DFT results

Q: What does DFT-r2SCAN give for a Zn atom (bonded to 4 O; 3.89 Å from the defect) at an O vacancy holding one H (charge -1; as H on metal; the missing O was bonded to 4 Zn; nearest metals Zn at 1.7 Å, Zn at 1.8 Å, Zn at 2.3 Å, Zn at 3.2 Å and Zn at 3.4 Å) in amorphous In-Zn oxide (In:Zn = 1:2) (remark: not checked against measurements; a learned potential made the glass; it may ionize in a larger cell; metals trap two of the electrons, and in HSE06 such forms are almost never as stable as charge +1; includes a lasting rearrangement of the glass; without the cell's charged background, about 0.2 eV higher per unit of positive charge; with the core hole its sign may differ)?
A: The initial-state Zn 1s binding-energy shift (relative to its element's mean in the defect-free film) is 0.11 eV and the initial-state Zn 1s binding-energy shift (relative to the same atom without the defect) is 0.15 eV.

Q: What does DFT-r2SCAN give for a Zn atom (bonded to 4 O; 3.81 Å from the defect) at an O vacancy holding one H (charge -1; as H on metal; the missing O was bonded to 4 Zn; nearest metals Zn at 1.6 Å, Zn at 1.7 Å, Zn at 1.7 Å, Zn at 2.2 Å and Zn at 3.5 Å) in gallium zinc oxide (amorphous, 1 Ga per 5 Zn) (remark: not checked against measurements; a learned potential made the glass; metals trap two of the electrons, and in HSE06 such forms are almost never as stable as charge +1; without the cell's charged background, about 0.2 eV higher per unit of positive charge; with the core hole its sign may differ)?
A: The initial-state Zn 1s binding-energy shift (relative to its element's mean in the defect-free film) is 0.28 eV and the initial-state Zn 1s binding-energy shift (relative to the same atom without the defect) is -0.01 eV.